First-principles data

1. Au1 Cl6 Cs1 Ge2 [Pa-3], start: r²SCAN: G₀W₀@r2SCAN G0W0-corrected r2SCAN minimum direct band gap 5.38 eV, lowest direct bandgap relative to the fundamental bandgap (one-shot GW from r2SCAN) 0.00 eV